First-principles data

r²SCAN predicts that monoclinic β-Ga2O3 (C2/m) with 2.5% of the Ga atoms replaced by Zr (9.5×10²⁰ cm⁻³) (neutral dopant in a periodic supercell, site coordinated by 6 O, undoped r2SCAN lattice parameters, without SOC) (remark: not checked against measurements) has an impurity potential seen by electrons 1.19 eV from EC at a crystal momentum transfer of 0.67 Å⁻¹ (rms matrix element × V_cell) of 18 eV Å³.

HSE06 on r2SCAN geometries gives bulk SiGe (F-43m) in which 3.12% of the silicon sites are occupied by tin (impurity density 7.3×10²⁰ cm⁻³) (periodically doped ordered alloy, neutral impurities, r2SCAN cell parameters from before doping, excluding SOC) (remark: not checked against measurements) an impurity potential seen by electrons 0.04 eV from EC at a crystal momentum transfer of 0.57 Å⁻¹ (rms matrix element × V_cell) of 18 eV Å³.

LAK on r2SCAN geometries gives InGaZnO4 (R3m) with Al on 11.1% of the In sites (1.4×10²¹ cm⁻³) (crystal with Ga and Zn in separate layers, periodic array of neutral dopants, at the undoped r2SCAN lattice, no spin-orbit coupling) (remark: not checked against measurements) an impurity potential seen by electrons 1.51 eV from EC at a crystal momentum transfer of 0.73 Å⁻¹ (rms matrix element × V_cell) of 50 eV Å³.

r²SCAN gives SiC (polytype 3C, space group F-43m, dopant P, C-site dopant occupancy 6.25%, concentration 3.0×10²¹ cm⁻³) (non-SOC calculation, ordered array of neutral impurities, host at its undoped r2SCAN lattice constants) (remark: not checked against measurements) an impurity potential seen by electrons 0.00 eV from EC at a crystal momentum transfer of 1.44 Å⁻¹ (rms matrix element × V_cell) of 64 eV Å³.

LAK on r2SCAN geometries gives ZnO (P63mc) with Ge on 2.78% of the Zn sites (1.2×10²¹ cm⁻³) (periodic array of neutral dopants, at the undoped r2SCAN lattice, no spin-orbit coupling) (remark: not checked against measurements) an impurity potential seen by electrons 1.05 eV from EC at a crystal momentum transfer of 0.60 Å⁻¹ (rms matrix element × V_cell) of 110 eV Å³.

LAK on r2SCAN geometries gives InGaZnO4 (R3m) with Ge on 6.25% of the Ga sites (7.7×10²⁰ cm⁻³) (crystal with Ga and Zn in separate layers, periodic array of neutral dopants, at the undoped r2SCAN lattice, no spin-orbit coupling) (remark: not checked against measurements) an impurity potential seen by electrons 1.09 eV from EC at a crystal momentum transfer of 0.60 Å⁻¹ (rms matrix element × V_cell) of 66 eV Å³.

r²SCAN gives heavily tellurium-doped germanium (Fd-3m, 3.12% of sites substituted, 1.4×10²¹ cm⁻³) (periodically doped with neutral impurities, r2SCAN cell parameters from before doping, excluding SOC, CB edge read at the L point) (remark: not checked against measurements) an impurity potential seen by electrons 0.03 eV from EC at a crystal momentum transfer of 1.11 Å⁻¹ (rms matrix element × V_cell) of 70 eV Å³.

r²SCAN gives monoclinic β-Ga2O3 (C2/m) with 1.67% of the Ga atoms replaced by Zr (6.3×10²⁰ cm⁻³) (neutral dopant in a periodic supercell, site coordinated by 6 O, undoped r2SCAN lattice parameters, without SOC) (remark: not checked against measurements) an impurity potential seen by electrons 0.92 eV from EC at a crystal momentum transfer of 0.56 Å⁻¹ (rms matrix element × V_cell) of 15 eV Å³.

TASK on r2SCAN geometries gives heavily C-doped Si3Ge (P-4m2) with 2.08% substitution on the Ge sublattice (2.5×10²⁰ cm⁻³) (periodically doped ordered alloy, neutral impurities, r2SCAN cell parameters from before doping, excluding SOC) (remark: not checked against measurements) an impurity potential seen by electrons 0.18 eV from EC at a crystal momentum transfer of 0.38 Å⁻¹ (rms matrix element × V_cell) of 130 eV Å³.

r²SCAN gives 4H-SiC:Sn (P63mc, 1.56% of Si sites, [Sn] = 7.6×10²⁰ cm⁻³) (neutral dopant in a periodic supercell, hexagonal site with 4 C neighbors, undoped r2SCAN lattice parameters, 3m site symmetry, without SOC) (remark: not checked against measurements; another form is close in energy, and other methods may prefer it) an impurity potential seen by electrons 0.00 eV from EC at a crystal momentum transfer of 1.18 Å⁻¹ (rms matrix element × V_cell) of 10 eV Å³.

TASK on r2SCAN geometries predicts that diamond-structure Ge (Fd-3m) in which C replaces 1.56% of the atoms (N_C = 6.8×10²⁰ cm⁻³) (periodically doped with neutral impurities, r2SCAN cell parameters from before doping, excluding SOC, CB edge read at the L point) (remark: not checked against measurements) has an impurity potential seen by electrons 0.02 eV from EC at a crystal momentum transfer of 0.96 Å⁻¹ (rms matrix element × V_cell) of 240 eV Å³.

TASK on r2SCAN geometries predicts that 4H-SiC:P (P63mc, 1.56% of C sites, [P] = 7.6×10²⁰ cm⁻³) (neutral dopant in a periodic supercell, hexagonal site with 4 Si neighbors, undoped r2SCAN lattice parameters, 3m site symmetry, without SOC) (remark: not checked against measurements; another form is close in energy, and other methods may prefer it) has an impurity potential seen by electrons 0.00 eV from EC at a crystal momentum transfer of 1.18 Å⁻¹ (rms matrix element × V_cell) of 89 eV Å³.

LAK on r2SCAN geometries predicts that P63mc ZnO containing 1.2×10²¹ cm⁻³ of Zr_Zn substitutional defects (2.78% of Zn sites) (non-SOC calculation, ordered array of neutral impurities, host at its undoped r2SCAN lattice constants) (remark: not checked against measurements) has an impurity potential seen by electrons 1.05 eV from EC at a crystal momentum transfer of 0.60 Å⁻¹ (rms matrix element × V_cell) of 20 eV Å³.

HSE06 on r2SCAN geometries predicts that heavily F-doped ZnO (P6₃mc) at a doping level of 8.8×10²⁰ cm⁻³ (2.08% of O replaced) (non-SOC calculation, ordered array of neutral impurities, host at its undoped r2SCAN lattice constants) (remark: not checked against measurements) has an impurity potential seen by electrons 1.05 eV from EC at a crystal momentum transfer of 0.60 Å⁻¹ (rms matrix element × V_cell) of 40 eV Å³.

TASK on r2SCAN geometries gives Si-doped InGaZnO4 (R3m, 6.25% of Zn sites, 7.7×10²⁰ cm⁻³) (crystal with separate Ga and Zn layers, neutral dopants in a periodic supercell, undoped r2SCAN lattice parameters, Cs site symmetry, without SOC) (remark: not checked against measurements) an impurity potential seen by electrons 1.09 eV from EC at a crystal momentum transfer of 0.60 Å⁻¹ (rms matrix element × V_cell) of 11 eV Å³.

r²SCAN predicts that GaN (P63mc) with Ge on 2.08% of the Ga sites (9.2×10²⁰ cm⁻³) (periodic array of neutral dopants, at the undoped r2SCAN lattice, no spin-orbit coupling) (remark: not checked against measurements) has an impurity potential seen by electrons 1.21 eV from EC at a crystal momentum transfer of 0.61 Å⁻¹ (rms matrix element × V_cell) of 65 eV Å³.

LAK on r2SCAN geometries predicts that La-substituted InGaZnO4 (R3m, 25% of the Zn sublattice, 3.1×10²¹ cm⁻³) (non-SOC calculation, crystal with distinct Ga and Zn layers, ordered array of charge-neutral dopants, undoped lattice constants from r2SCAN) (remark: not checked against measurements) has an impurity potential seen by electrons 2.69 eV from EC at a crystal momentum transfer of 1.12 Å⁻¹ (rms matrix element × V_cell) of 49 eV Å³.

r²SCAN gives Si (Fd-3m) with Te on 1.56% of the Si sites (7.7×10²⁰ cm⁻³) (periodic array of neutral dopants, at the undoped r2SCAN lattice, no spin-orbit coupling) (remark: not checked against measurements) an impurity potential seen by electrons 0.04 eV from EC at a crystal momentum transfer of 0.58 Å⁻¹ (rms matrix element × V_cell) of 21 eV Å³.

LAK on r2SCAN geometries gives Si-site P-doped Si3Ge (P-4m2, P/(P+Si) = 2.08%, N_P = 7.5×10²⁰ cm⁻³) (ordered alloy, periodic array of neutral dopants, site beside 4 Si, at the undoped r2SCAN lattice, site symmetry -42m, no spin-orbit coupling) (remark: not checked against measurements; another form is close in energy, and other methods may prefer it) an impurity potential seen by electrons 0.21 eV from EC at a crystal momentum transfer of 0.57 Å⁻¹ (rms matrix element × V_cell) of 18 eV Å³.

HSE06 on r2SCAN geometries predicts that InGaZnO4 (R3m) with Lu on 25% of the Zn sites (3.1×10²¹ cm⁻³) (crystal with Ga and Zn in separate layers, periodic array of neutral dopants, at the undoped r2SCAN lattice, no spin-orbit coupling) (remark: not checked against measurements) has an impurity potential seen by electrons 2.69 eV from EC at a crystal momentum transfer of 1.12 Å⁻¹ (rms matrix element × V_cell) of 24 eV Å³.

LAK on r2SCAN geometries predicts that SnO2 (P42/mnm) with H on 1.56% of the O sites (8.6×10²⁰ cm⁻³) (periodic array of neutral dopants, at the undoped r2SCAN lattice, no spin-orbit coupling) (remark: not checked against measurements) has an impurity potential seen by electrons 1.28 eV from EC at a crystal momentum transfer of 0.66 Å⁻¹ (rms matrix element × V_cell) of 190 eV Å³.

r²SCAN predicts that Si-substituted InGaZnO4 (R3m, 11.1% of the Ga sublattice, 1.4×10²¹ cm⁻³) (non-SOC calculation, crystal with distinct Ga and Zn layers, ordered array of charge-neutral dopants, undoped lattice constants from r2SCAN) (remark: not checked against measurements) has an impurity potential seen by electrons 1.51 eV from EC at a crystal momentum transfer of 0.73 Å⁻¹ (rms matrix element × V_cell) of 18 eV Å³.

TASK on r2SCAN geometries gives P63mc ZnO containing 1.2×10²¹ cm⁻³ of Ga_Zn substitutional defects (2.78% of Zn sites) (non-SOC calculation, ordered array of neutral impurities, host at its undoped r2SCAN lattice constants) (remark: not checked against measurements) an impurity potential seen by electrons 1.05 eV from EC at a crystal momentum transfer of 0.60 Å⁻¹ (rms matrix element × V_cell) of 50 eV Å³.

HSE06 on r2SCAN geometries predicts that β-Ga2O3 (C2/m) with Ge on 4.17% of the Ga sites (1.6×10²¹ cm⁻³) (periodic array of neutral dopants, site beside 4 O, at the undoped r2SCAN lattice, site symmetry m, no spin-orbit coupling) (remark: not checked against measurements; another form is close in energy, and other methods may prefer it) has an impurity potential seen by electrons 1.21 eV from EC at a crystal momentum transfer of 0.67 Å⁻¹ (rms matrix element × V_cell) of 76 eV Å³.